intact Si–Si bond near the interface between SiO2 and relaxed Si0.25Ge0.75(001), 0.7 Å into the Si0.25Ge0.75 from interface 2, total charge 0, reaction: Si-Si + NH3 → Si-NH2 + H-Si / r2SCAN (remark: one path at one site in one model; an end point may not be fully relaxed; the path dips below its start; not checked against measurements) / energy change from the isolated neutral site and gaseous NH3 to the initial state: 0.49 eV